Formula  Space group  Functional  Remark  Energy of mixing from WReS2Se2 and WReS2Te2 in the Pm structure [meV/atom]
ordered WReS2Te0.5Se1.5  Pm  DFT-PBE  doubtful: it includes the strain energy of another functional's geometry  -0.926